Si(111), with one H on each top Si atom, etch step (*Si)GeH(OH)2 + H2O(g) → *SiH + GeH(OH)3(g) (H2O breaking the last Ge-Si back bond), 1.15 nm² cell | transition-state theory on RPBE//r2SCAN+rVV10 (remark: r2SCAN+rVV10 missed its lab check on barriers) | log10 of the rate in s⁻¹ at which a free site reacts over the barrier with the gas at 1 Torr, 25 °C -25.2 | log10 of the rate in s⁻¹ at which a free site reacts over the barrier with the gas at 1 Torr, 250 °C -13.6 | log10 of the rate in s⁻¹ at which a free site reacts over the barrier with the gas at 1 Torr, 600 °C -7.3
hydroxylated (101) surface of α-cristobalite SiO₂ with 4.9 single silanol groups nm⁻², etch step (*NH)2(*O)SiF + HF(g) → (*NH)(*O)SiF2···*NH2 (HF adding across the Si-N back bond; NH in place of two of the site's O neighbours), 1.63 nm² cell | transition-state theory on HSE06-D3(BJ)//r2SCAN+rVV10 (remark: r2SCAN+rVV10 missed its lab check on barriers; a lower path may exist) | log10 of the rate in s⁻¹ at which a free site reacts over the barrier with the gas at 1 Torr, 25 °C -5.0 | log10 of the rate in s⁻¹ at which a free site reacts over the barrier with the gas at 1 Torr, 250 °C -1.9 | log10 of the rate in s⁻¹ at which a free site reacts over the barrier with the gas at 1 Torr, 600 °C -0.2 | log10 of the unimolecular rate constant in s⁻¹ at 25 °C, adsorbed state to transition state -2.6 | log10 of the unimolecular rate constant in s⁻¹ at 250 °C, adsorbed state to transition state 4.0 | log10 of the unimolecular rate constant in s⁻¹ at 600 °C, adsorbed state to transition state 7.5
otherwise H-passivated Si(001)-2×1 surface, reaction PH3(g) → PH2* + H* (dissociative adsorption) at the two atoms of one dimer (bare Ge and bare Ge), 2.36 nm² cell | transition-state theory on RPBE//r2SCAN+rVV10 (remark: r2SCAN+rVV10 missed its lab check on barriers) | decadic logarithm of the rate per available site in 1/s, from the gas phase over the barrier, at 1 Torr and 400 °C -0.7 | decadic logarithm of the rate per available site in 1/s, from the gas phase over the barrier, at 1 Torr and 600 °C 0.1 | decadic logarithm of the rate per available site in 1/s, from the gas phase over the barrier, at 1 Torr and 800 °C 0.6 | decadic logarithm of the rate per available site in 1/s, from the gas phase over the barrier, at 1 Torr and 1000 °C 0.9 | log10 of the rate coefficient in s⁻¹ for crossing the barrier out of the adsorbed state at 400 °C 7.0 | log10 of the rate coefficient in s⁻¹ for crossing the barrier out of the adsorbed state at 600 °C 8.2